Calculated properties

| crystal | symmetry | system | theory | conduction-band effective mass [m_e] |
|---|---|---|---|---|
| Sr2AsBr | R-3m | fixed Sr2AsCl cell | r2SCAN | 0.41 |